Q: What does optB88-vdW//rev-vdW-DF2 give for N<sub>2</sub>H<sub>4</sub> on Rh(211) with 1.7 preadsorbed MeCp ligands per nm² (in-plane cell area 1.78 nm²) (remark: the same calculation in rev-vdW-DF2 missed its lab check on clean surfaces; the layer has a lower arrangement that the search missed; the clean surface's cell may differ in width)?
A: The coverage-induced change in adsorption energy from the clean surface (positive if weaker) is 0.25 eV.